Calculated properties

- (101) surface of α-cristobalite SiO2 with 4.9 Q³ silanols/nm², band of the Si-O stretch of O bonded to Mg and Si (the lower in wavenumber of 2 such; one mode per cell) at the reacting site before the step Mg-O-H* + HfCl4 → Mg-O-HfCl3* + HCl (earlier: MgCp2 binds at O-H and loses Cp as CpH, then H2O replaces the grafted group's Cp with OH, releasing CpH), 1.6 nm² surface cell: GGA-PBEsol (remark: not checked against measurements; other bonds also changed, which the equation doesn't show) IR band intensity per simulation cell (electric field along the surface normal) 57 km/mol
- (001) face of silicon (2×1 structure, rest of the surface covered with H), band of the Ge-H stretch of GeH2 bonded to two Si (the higher in wavenumber of 2 such; one mode per cell) at the reacting site before the step Cl* + H* → HCl(g) (with one atom from each of two neighbouring top atoms that aren't dimerised (GeH-Cl and GeH-H); each site atom also has an outer H), 2.4 nm² surface cell: rev-vdW-DF2 (remark: not checked against measurements) IR band intensity per simulation cell (electric field along the surface normal) 1.7 km/mol